First-principles data

| crystal | case | functional | remark | result |
|---|---|---|---|---|
| clean Pt(111) surface | one impact of a neutral 6.8 eV Xe atom, angle to normal: 30°, impact parameters: 1.18 Å and 1.58 Å (two top-layer Pt atoms), slab temperature: 0 K, depth origin: topmost host atom, positive downward | r2SCAN molecular dynamics | one trajectory, not a mean | kinetic energy of the slab (at 123.2 fs) 2.34 eV; kinetic energy of the slab (at 159.2 fs) 2.01 eV; kinetic energy of the slab (at 195.2 fs) 1.43 eV; kinetic energy of the slab (at 225.2 fs) 1.61 eV; kinetic energy of the slab (at 291.2 fs) 1.62 eV; kinetic energy of the slab (at 327.2 fs) 2.05 eV |
| Cl-terminated Si0.5Ge0.5(100)-(2×1) (one Cl per dimer atom) | one impact of a neutral 50 eV Ar atom, incident along the normal, aimed at a point 0.1 Å from the middle of the widest gap between the top atoms, on a line that passes 1.85 Å from Ge 1.2 Å below the top and 0.23 Å from Ge 2.5 Å below the top, slab at 0 K, depths below the host's highest atom, negative above it | r2SCAN molecular dynamics | one trajectory, not a mean | kinetic energy of the slab (at 0.8 fs) 0.00 eV; kinetic energy of the slab (at 5 fs) 0.00 eV; kinetic energy of the slab (at 9.2 fs) 0.00 eV; kinetic energy of the slab (at 13.4 fs) 0.01 eV; kinetic energy of the slab (at 17.6 fs) 0.04 eV; kinetic energy of the slab (at 21.9 fs) 0.10 eV |
| fluorinated (-111) facet of m-HfO2 carrying 18.3 F per nm² | one impact of a neutral 5 eV H atom, incident along the normal, aimed at a point 0.1 Å from the highest Hf atom, on a line that passes 0.54 Å from F 1.8 Å above the top and 0.10 Å from Hf at the top, slab at 0 K, depths below the host's highest atom, negative above it | r2SCAN molecular dynamics | the total energy wasn't well conserved; one trajectory, not a mean | kinetic energy of the slab (at 11.8 fs) 0.46 eV; kinetic energy of the slab (at 14 fs) 0.51 eV; kinetic energy of the slab (at 21 fs) 0.36 eV; kinetic energy of the slab (at 27.9 fs) 0.32 eV; kinetic energy of the slab (at 34.8 fs) 0.42 eV; kinetic energy of the slab (at 41.4 fs) 0.45 eV |
| graphite(0001) slab | one impact of a neutral 14 eV Ar atom, angle to normal: 60°, impact parameters: 1.79 Å and 1.37 Å (two top-layer C atoms), slab temperature: 0 K, depth origin: topmost host atom, positive downward | r2SCAN molecular dynamics | one trajectory, not a mean | kinetic energy of the slab (at 1.3 fs) 0.00 eV; kinetic energy of the slab (at 9.2 fs) 0.00 eV; kinetic energy of the slab (at 17.1 fs) 0.01 eV; kinetic energy of the slab (at 25.1 fs) 0.04 eV; kinetic energy of the slab (at 33.3 fs) 0.17 eV; kinetic energy of the slab (at 42 fs) 0.77 eV |